{"formula": "diamond-cubic germanium", "case": "interstitial Cu atom, at the measured lattice, charge +1, atom: Ge with 4 Ge at 2.45 to 2.49 Å and 1 Cu at 2.53 Å, 2.5 Å from the defect", "xc": "DFT (r2SCAN)", "Bader charge of Ge (ground state) [e]": -0.07, "change in the Bader charge of Ge (from the perfect crystal) [e]": -0.07}